cubic perovskite AgNiF$_3$ was studied in v2-sregTM, where its computed E$_g$ equals 1.13 eV.
Sr$_2$B$_2$O$_5$ in Immm was studied in r2SCAN, where its computed E$_g$ equals 3.60 eV.
Hf3Zr3S2Se10 in Cm was studied in HSE06+D3(BJ), where its computed E$_g$ equals 1.16 eV.
SnSb$_4$Se$_7$ in P-3m1 was studied in r²SCANh (remark: doubtful), where its computed E$_g$ equals 0.46 eV.
Y$_2$Cu$_4$As$_5$ in I4/mmm (-0.8% [110] uniaxial strain) was studied in PBEsol, where its computed E$_g$ equals 0.00 eV.
W$_3$S$_2$Se$_2$Te$_2$ in P3m1 (pressure: 1.5 GPa) was studied in LDA, where its computed E$_g$ equals 0.50 eV.
Within LC-ωPBE, CO$_2$ in P4$_2$/mnm (pressure: 3 GPa) is found to have a computed E$_g$ of 14.29 eV.
KGaTe$_2$ in I-42d was studied in HSE06, where its computed E$_g$ equals 2.18 eV.